Simulation summary

formula	symmetry	case	theory	calculated band gap [eV]
HfSnPtSe6	Cm	two-dimensional structure, layer count 2	HSE06+D3	1.56
YScGa(100)	P4/nmm	d_slab = 6.4 Å	HSEsol	0.00
Al2Zr2TeSe	P4mm	-	r²SCAN+rVV10	0.00
NaCuTiF6	P312	-	WC	0.99
Pt2GaSi	P21/m	-	r2SCAN meta-GGA	0.00
Mg4In4Sn(001)	I4/mmm	d_slab = 8.8 Å	HSEsol	0.00
NbCrGaC(11-20)	P63mc	d_slab = 7.5 Å	HSE06 hybrid DFT	0.00
NaFeO6I(11-20)	P312	d_slab = 5.0 Å	GGA-PBEsol	0.37